Simulation summary

SevenNet-0 (machine-learned potential) run on rhombohedral MoZrCN (R3m) finished: K0 = 216 GPa
DFT-PBEsol run on trigonal ZrSiC₂ (P3m1) finished: cell volume per atom = 13.2 Å³/atom
HSE06@PBE run on H₄MgCdO₄, two-dimensional crystal, +4% biaxial strain in its plane finished: ionisation energy = 5.75 eV
DFT-PBE run on orthorhombic In₂Sr₄PN (Amm2), +2% uniaxial strain along [100], other dimensions held finished: ⟨dNN⟩ = 2.878 Å, shortest P–neighbor distance in the first coordination shell = 2.914 Å, longest P–neighbour distance in the first coordination sphere = 2.994 Å
PBE+D3(BJ) run on monoclinic Sb₄STe₅ (Pm) finished: a = 7.280 Å, unit cell dimension b = 4.209 Å, c-axis lattice parameter = 10.17 Å, density = 6.339 g/cm^3, ⟨dNN⟩ = 2.913 Å, lattice parameter β (conventional cell) = 103.4 °
PBE+D3(BJ) run on trigonal Ga₃InTeSe₃ (P3m1), +3% biaxial strain in the (0001) plane finished: cell volume per atom = 27.9 Å³/atom
PET-OMAD-S (machine-learned potential) run on cubic NbC (Fm3̄m), on the lattice of ZrC (remark: without LO-TO splitting) finished: highest Γ-point phonon frequency = 382 1/cm [measured: unstrained NbC (Fm-3m): zone-centre TO phonon 17 THz (zone-centre optical mode, TO and LO not distinguished)]
PET-OMat-S (machine-learned potential) run on cubic HgMoTa₂ (Fm3̄m) finished: cell volume per atom = 18.1 Å³/atom